Simulation summary

[HISS] rhodium(III) bromide, substitutional tellurium impurity at the bromine site (Te_{Br}) in a sheet, 1-in-24 replacement (remark: doubtful): VBM depth below vacuum = 7.57 eV
[HSEsol] Ti2AlC MAX phase in P63/mmc, hexagonal, substitutional tungsten impurity at the aluminum site (W_{Al}), 1-in-8 replacement: electronic density of states near the Fermi level (within about 0.4 eV) = 0.412 states/eV per atom
[MACE-MPA-0 (machine-learned potential)] cubic Rb2LiLuCl6 in Fm-3m, cubic: bulk modulus K = 20 GPa
[DFT-r2SCAN] TiNiP in Pnma, (001) surface, 6.9 Å film (remark: doubtful: the cells may be in different spin or electronic states, so their differences needn't come from the stated change): work function Φ = 3.73 eV
[DFT-PBEsol] monoclinic BaSr2Zn in C2/m, monoclinic, substitutional magnesium impurity at the zinc site (Mg_{Zn}), 1-in-8 replacement: electronic density of states near the Fermi level (within about 0.4 eV) = 1.023 states/eV per atom
[r2SCAN-L] Ta3Cr8Ga in P3m1, neutral Cr vacancy (site 1 of 4), 36-atom cell: electronic density of states near the Fermi level (within about 0.4 eV) = 0.867 states/eV per atom
[TM] WNi3 in P63/mmc, (0001) surface, 6.3 Å film (remark: doubtful: it includes the strain energy of another functional's geometry): surface energy = 2.84 J/m2
[HISS] (101)-oriented tetragonal La5In3 surface in I4/mcm, tetragonal, 8.3-Å-thick slab: calculated VBM–CBM gap = 0.00 eV
[GAM] Nb2Mo3 in R-3m, neutral Nb vacancy, 35-atom cell, Nb-rich (remark: doubtful: it includes the strain energy of another functional's geometry): ΔE_f = 5.90 eV
[DFT-r2SCAN] Ba2SiSe4 in Ama2, Ga substituting for Si, 1 in 4: calculated max. energy gap near E_F = 2.991 eV, calculated energy gap between occupied and unoccupied states = 0.000 eV
[WC] monoclinic Mg2Cd3HgS6 in Cm, monoclinic, substitutional bismuth impurity at the sulfur site (Bi_{S}) (next to 3 Cd and 1 Mg), 1-in-18 replacement: total spin moment m_s of the cell = 1 Bohr magnetons, maximum site-projected spin moment = 0.190 Bohr magnetons
[DFT (LDA)] (10-10)-oriented trigonal SrAu2AgZn2 surface in P-3m1, trigonal, 11.6-Å-thick slab: calculated VBM–CBM gap = 0.00 eV
[DFT-r2SCAN] In2HfO5, (001) film, about 11 Å thick (on the ordered crystal's own axes), with Sc for the outermost In: VBM depth below vacuum = 5.54 eV
[DFT-HSE06] tetragonal MgHgSi2P4 in I-4, tetragonal: average electron effective mass = 0.33 mₑ
[DFT-r2SCAN] orthorhombic MgTa2S4 in Imm2, orthorhombic: a-axis lattice constant = 3.345 angstrom, lattice constant b = 13.38 angstrom, cell parameter along the c axis = 5.733 angstrom
[DFT-HSE06] hexagonal BaCrS3 in P63/mmc, hexagonal, substitutional antimony impurity at the chromium site (Sb_{Cr}), 1-in-6 replacement: electronic density of states near the Fermi level (within about 0.4 eV) = 0.113 states/eV per atom, spin polarisation near the Fermi level = 69.35 %, total spin moment m_s of the cell = 11.01 Bohr magnetons, maximum site-projected spin moment = 2.725 Bohr magnetons